Computed values

Cd2Zn4SeS5 [P1] (+3% uniaxial strain along [001], other dimensions held) was studied in PBEsol+D3, where its energy relative to the unstrained structure equals 7.307 meV atom⁻¹ and its uniaxial normal stress (compression negative) equals 3.670 GPa.